Q: What does MACE-MPA-0 (machine-learned potential) give for Sr2HfSnO6 (Pmna)?
A: The ΔHf is -2.97 eV atom⁻¹.